First-principles data

crystal & system & functional & remark & result \\
\hline
bare (001)-oriented monoclinic HfO$_2$ surface & ordered monolayer of the sulfonic acid C12H26O3S (R-SO3H → RSO3* + H*, R = dodecyl, H* on a surface anion) & BEEF-vdW on rev-vdW-DF2 geometries & this kind of calculation missed its lab check; at one density or more, includes a rearrangement of the surface & energetically most favourable coverage on a per-molecule basis, of 2.53 and 3.79 2.53 molecules/nm² \\
clean W(110) & ordered monolayer of the phosphonic acid C11H25O3P (R-PO(OH)2 → RPO3H* + ½ H2, R = undecyl) & rev-vdW-DF2 & this kind of calculation missed its lab check & packing density with the lowest energy per molecule among 3.54, 4.04 and 4.72 4.72 molecules/nm² \\
clean Cu(111) & ordered monolayer of the phosphonic acid C10H6F17O3P (R-PO(OH)2 → RPO3H* + ½ H2, R = 1H,1H,2H,2H-perfluorodecyl) & BEEF-vdW on rev-vdW-DF2 geometries & this kind of calculation missed its lab check & packing density with the lowest energy per molecule among 2.6, 3.04 and 3.64 3.64 molecules/nm² \\
clean α-Al$_2$O$_3$(0001) surface & ordered monolayer of the phosphonic acid C18H39O3P (R-PO(OH)2 → RPO3H* + H*, R = octadecyl, H* on a surface anion) & rev-vdW-DF2 & this kind of calculation missed its lab check; at one density or more, protons moved, so the layer isn't quite the equation's product; at one density or more, includes a rearrangement of the surface & packing density with the lowest energy per molecule among 2.56, 3.41 and 5.11 2.56 molecules/nm² \\